Computed values

- initially unpassivated copper (100) surface with iodine adsorbed to an areal density of 11.8 atoms/nm², removal of one surface atom as CuI(g), 1.01 nm² supercell: rev-vdW-DF2//r²SCAN+rVV10 (remark: not checked against measurements; a rebuilt layer, which a real surface needn't reach; an upper bound; r2SCAN+rVV10's magnetism here may be an artefact) removal energy (at the easiest site found, with any ligands taken from the surface) 2.19 eV
- Hf-doped layered hexagonal GaN with charge-compensating cation vacancies (Hf on 6.25%, vacancies on 2.08% of cation sites), layers held flat, fully relaxed, single Ga<sub>44</sub>Hf<sub>3</sub>N<sub>48</sub> SQS: DFT-r2SCAN (remark: not checked against measurements) lattice constant a 3.322 Å, lattice constant c 4.773 Å
- (0001) surface of β-Si<sub>3</sub>N<sub>4</sub> with 6.0 OH and 6.0 NH groups per square nanometre, H2 adsorbed on a full inhibitor layer of bis(dimethylamino)dimethylsilane (bound by SiMe2(NMe2)2 + H* → SiC4H12N* + C2H7N; 2.0 per nm²), 10 Pa gas pressure, 1.50 nm² cell: transition-state theory on rev-vdW-DF2//r²SCAN+rVV10 (remark: r2SCAN+rVV10 missed its lab check on layers' densities and losses; the slab has a lower form) log10 of the equilibrium fractional coverage by the intact molecule, ignoring reactions (250 °C) -6.1
- calcium-doped Hf<sub>0.5</sub>Zr<sub>0.5</sub>O<sub>2</sub> in the polar Pca2_1 phase, Ca on 9.38% of cation sites with compensating V_O on 4.69% of O sites, fully relaxed, single Zr<sub>15</sub>Hf<sub>14</sub>Ca<sub>3</sub>O<sub>61</sub> SQS: DFT-PBEsol (remark: not checked against measurements; a more distorted form of the stress-free polar phase is lower) lattice constant a 5.237 Å, lattice constant b 5.059 Å, lattice constant c 5.127 Å
- α-Al2O3 (space group R-3c), Cu on Al's site, charge +1, spin 1/2, about C1 symmetry, nucleus: O with 3 Al at 1.87 to 1.99 Å and 1 Cu at 1.96 Å, 1.96 Å from the atom with the most spin: PBEsol on HSE06 geometries isotropic ¹⁷O hyperfine coupling a -26.7 MHz, axial ¹⁷O hyperfine coupling b (A∥ = a + 2b) -19.8 MHz, quadrupole coupling eQVzz/h of ¹⁷O -4.54 MHz, net spin on the atom (in its Voronoi cell) 0.116 electrons
- SiH<sub>2</sub> on H-precovered Ru(0001) at one monolayer, H in fcc hollows, adsorbed as the whole molecule, 0.99 per square nanometre: r²SCAN+rVV10 (remark: a bond of the surface opens) shortest bond from adsorbate Si to surface Ru 2.35 Å, shortest bond from adsorbate Si to surface H 1.66 Å, largest change in Si-H bond length on adsorption -0.032 Å
- interstitial O in amorphous In-Ga-Zn-O with an In:Ga:Zn atomic ratio of 2:1:1, at a site where it rests at charge 0 as a peroxide ion, with O bonded to In at 2.19 Å, In at 2.19 Å, and O bonded to Zn at 1.94 Å, Zn at 2.04 Å: DFT-r2SCAN (remark: a learned potential made the glass; not checked against measurements, and a related check on crystals missed; the RPA puts such levels lower in energy; one site in one model) transition level below conduction band (0/-2) 0.79 eV
- amorphous In-Ga-Zn oxide (In:Ga:Zn = 5:1:6), Ga atom (neighbours O at 1.82, 1.90, 1.94 and 1.96 Å; H at 1.78 Å; nearest metal Zn at 3.11 Å; 1.78 Å from the defect) at interstitial H (charge 0; as H on metal; nearest metals Ga at 1.8 Å, Zn at 2.6 Å, Zn at 2.7 Å, Ga at 2.7 Å and In at 3.1 Å): LAK on r²SCAN geometries (remark: a learned potential made the glass; this form is never the stable one in HSE06) net s spin on the atom (in its PAW sphere) -0.008 electrons, net p spin on the atom (in its PAW sphere) -0.001 electrons, net d spin on the atom (in its PAW sphere) 0.021 electrons
- the gas-phase dissociation Pt(O2CH)2 → Pt(O2CH) + O2CH: r²SCAN-D4//ωB97X-D3(BJ) (remark: not checked against measurements) bond dissociation energy at 0 K 4.67 eV
- clean Si(001)-(2×1), reaction SiHCl3(g) → SiHCl2* + Cl* (dissociative adsorption; the two halves go to the two atoms of one dimer) at whichever two nearby dimer atoms give the lowest path (bare Si and bare Si), 2.36 nm² supercell: rev-vdW-DF2//r²SCAN+rVV10 (remark: r2SCAN+rVV10 missed its lab check on barriers; a barrierless path may exist) activation barrier (from the adsorbed state) 0.16 eV, transition-state energy (relative to the separated reactants) -0.23 eV, reverse barrier 2.06 eV, overall barrier (largest rise from any state to a later one) 0.16 eV
- the reaction MoOCl4* → MoCl4* + O* on Mo(110) precovered with 5.3 NH per nm², 1.12 nm² cell: r²SCAN+rVV10//rev-vdW-DF2 (remark: the same calculation in rev-vdW-DF2 missed its lab check on clean surfaces' barriers; the layer rearranges into a higher form than its reference, and a lower one may exist; a pose with a barely broken bond is lower; an adsorbed state may be short-lived; it may split as it lands) activation barrier from the adsorbed reactant 0.10 eV
- gaseous Zn(NH2), name: amidozinc: binary-encounter-Bethe (BEB) theory on Hartree-Fock orbitals with an ωB97M-V threshold (remark: not checked against measurements) total electron-impact ionization cross section at 70 eV 5.82 Å², total electron-impact ionization cross section at 100 eV 5.72 Å², total electron-impact ionization cross section at 200 eV 4.80 Å², total electron-impact ionization cross section at 500 eV 3.10 Å², total electron-impact ionization cross section at 1000 eV 2.00 Å²
- W (110), bare, (cyclopentadienyl)tris(dimethylamido)hafnium adsorbed on a full inhibitor layer of diethyl sulfide (bound by Et2S → C2H5S* + C2H5*; 2.7 per nm²), 10 Pa gas pressure, 1.48 nm² cell: transition-state theory on r²SCAN+rVV10 (remark: not checked against measurements; with estimated vibrations) log10 of the equilibrium fractional coverage by the intact molecule, ignoring reactions (250 °C) -8.6
- LiNbO<sub>3</sub> (lithium niobate) (space group R3c), LiNbO<sub>3</sub>-type, uniaxial compression along [10-10], other stress components relaxed: DFT-r2SCAN transverse strain (perpendicular to the load and to [-12-10], at 0.8% compressive strain) 0.2 %, transverse strain (perpendicular to the load and to [-12-10], at 2% compressive strain) 0.5 %, transverse strain (perpendicular to the load and to [-12-10], at 4% compressive strain) 1.0 %, transverse strain (perpendicular to the load and to [-12-10], at 6% compressive strain) 1.6 %, transverse strain (perpendicular to the load and to [-12-10], at 8% compressive strain) 2.3 %, transverse strain (perpendicular to the load and to [-12-10], at 10% compressive strain) 3.0 %
- SrPt<sub>2</sub>Cd<sub>4</sub> (space group P4<sub>2</sub>/mnm), r2SCAN lattice parameters and atomic positions: PBEsol + Boltzmann transport with a constant relaxation time (remark: the same calculation in r2SCAN missed its lab check on Hall coefficients for a constant mean free path; a component's sign depends on the scattering that is assumed) ordinary weak-field Hall coefficient at 295 K (negative if electron-like) (field along a) 1.11 ×10⁻¹⁰ m³/C, ordinary weak-field Hall coefficient at 295 K (negative if electron-like) (field along c) 1.95 ×10⁻¹⁰ m³/C, ordinary weak-field Hall coefficient at 295 K (negative if electron-like) (averaged over directions) 1.39 ×10⁻¹⁰ m³/C
- AlN(10-10), with one NH2 on each top Al and one H on each top N, band of the bend of NH bonded to three Al (the 3rd highest in wavenumber of 3 such; 2 modes per cell) at the reacting site after the step N-H* + HfCl4 → N-HfCl3* + HCl, 0.9 nm² cell: r²SCAN+rVV10 (remark: noisy force constants; the product may have lower forms) harmonic wavenumber of the band's lowest mode 923 cm-1, harmonic wavenumber of the band's highest mode 955 cm-1, harmonic wavenumber (as seen by a field normal to the surface) 940 cm-1, harmonic wavenumber (as seen by a field parallel to the surface) 930 cm-1